compound & symmetry & case & theory & remark & result \\
\hline
YTaN2O & Pmc2_1 & - & SevenNet-0 (machine-learned potential) & - & volume 13 Å³ per atom \\
Ba6IrPt2 & R-3 & yttrium on the barium site, 1 in 24 & HISS & - & density of states within about 0.4 eV of the Fermi level 0.553 states/eV per atom \\
Ni2ZrGe2 & I4/mmm & aluminum on the germanium site, 1 in 10 & BEEF-vdW & - & density of states within about 0.4 eV of the Fermi level 0.675 states/eV per atom \\
MgHgZn2Te2Se2 & P1 & - & HSE06 & - & formation energy -0.7 eV per atom \\
Hf4SnC2Bi & P-6m2 & neutral bismuth on the tin site, 32-atom cell, from the pure elements & MS-B86bl & doubtful: it includes the strain energy of another functional's geometry & formation energy 0.7 eV \\
MgNi4P2 & P4_2/mnm & cadmium on the magnesium site, 1 in 4 & LDA & - & density of states within about 0.4 eV of the Fermi level 0.533 states/eV per atom \\
YLuS3 & Cmcm & neutral lutetium self-interstitial, 30-atom cell & HSE06 & - & calculated widest gap near the Fermi level 1.331 eV; calculated gap between filled and empty levels 0.000 eV \\
Ag3Cu2NiSn2 & P-4m2 & - & r2SCAN & - & density of states within about 0.4 eV of the Fermi level 0.331 states/eV per atom \\